First-principles data

r2SCAN predicts that CaMnO3 (calcium manganese oxide) in I4/mcm, No. 140 has a Curie–Weiss temperature of -234 K.
r2SCAN predicts that Nb2OsB2 in P4/mnc, No. 128 has an Os quadrupolar coupling constant CQ (absolute value) of 76.8 MHz, an Os NQR frequency ν_NQR (highest line) of 38.4 MHz and a B quadrupolar asymmetry parameter ηQ of 0.14.
r2SCAN gives Sc2RuPt3Si4 in P-4m2 a ruthenium electric field gradient (Vzz) of 0.80 ×10²¹ V/m².
r2SCAN gives ordered Mg0.2Zn0.8O in P3m1, No. 156 a root-mean-square displacement of magnesium along the c axis at 298 K of 0.086 Å, an rms displacement of Mg perpendicular to c at 298 K of 0.075 Å, a root-mean-square displacement of zinc along the c axis at 298 K of 0.087 Å, an rms displacement of Zn perpendicular to c at 298 K of 0.085 Å, a root-mean-square displacement of oxygen along the c axis at 298 K of 0.085 Å and an rms displacement of O perpendicular to c at 298 K of 0.081 Å.
HSE06+SOC gives holes in B in Pnnm a maximum PF/τ at room temperature of 17 ×10¹⁰ W/(m K² s), a maximum PF/τ at 600 K of 51 ×10¹⁰ W/(m K² s) and a maximum PF/τ at 900 K of 89 ×10¹⁰ W/(m K² s).
r2SCAN predicts that CoIrAl2 in Fm-3m, No. 225 has an a* of 3, a CIE b* of 4 and a C* (CIELAB color) of 5.
r²SCAN with HSE06 band edges gives a F-for-O substitution in monoclinic strontium metaniobate (site 4e at 0.25 0.14 0.37, in the growth that favours it most) (remark: further charges may be stable) a formation energy (EF = Eg/2) of -1.51 eV.
r²SCAN+SOC gives Cr2SeSCl2 in Pmm2 a Se orbital magnetic moment (spin quantization axis along b) of 0.007 μB.
r²SCAN+rVV10 gives Au (001) bonded to rutile-structured TiO2 (110) (remark: this method failed a lab check: a work of adhesion's change between two substrates) an interfacial work of separation of 0.61 J m⁻², an interfacial work of adhesion (bounded above by 2γ of the metal) of 0.61 J m⁻² and a Young–Dupré contact angle of 124 °. In experiments on Au on TiO2, the work of adhesion is 0.54 J/m² ((110) face, solid metal particles, ultrahigh vacuum, GISAXS particle shape).
r2SCAN predicts that HfRhPtAl in I-4m2 has a platinum electric field gradient (Vzz) of -5.94 ×10²¹ V/m² and a Pt quadrupolar asymmetry parameter ηQ of 0.00.
r²SCAN+rVV10 gives PtSTe on PbI2 an interface dipole potential step of 0.04 eV.
HSE06 predicts that Rb2Fe2Br7 in P1, No. 1 has a computed Eg^dir of 1.60 eV.
r2SCAN gives the 197Au Mössbauer spectrum of PdAu2Sn3 in R-3c a quadrupolar splitting for Au of -1.62 mm/s, a gold electric field gradient (Vzz) of -15.3 ×10²¹ V/m² and an Au quadrupolar asymmetry parameter ηQ of 0.00.
r2SCAN predicts that 193Ir Mössbauer spectroscopy of HfTiMn2Ir2Al2 in P-4m2, No. 115 has a quadrupolar splitting for Ir of 0.39 mm/s, an iridium electric field gradient (Vzz) of 2.20 ×10²¹ V/m² and an Ir quadrupolar asymmetry parameter ηQ of 0.99.
r²SCAN with HSE06 band edges gives As on Te's site in AgAsTeO6 in P-31c (in equilibrium with the phases into which the crystal would decompose) (remark: further charges may be stable) a formation energy at the VBM for charge state 0 of 0.94 eV and a formation energy at the VBM for charge state -1 of 1.61 eV.
r2SCAN gives Pt2Au in P-3m1 a platinum electric field gradient (Vzz) of -6.05 ×10²¹ V/m², a Pt quadrupolar asymmetry parameter ηQ of 0.00, a gold electric field gradient (Vzz) of -2.04 ×10²¹ V/m², an Au quadrupolar asymmetry parameter ηQ of 0.00, an Au quadrupolar coupling constant CQ (absolute value) of 26.9 MHz and an Au NQR frequency ν_NQR (highest line) of 13.5 MHz.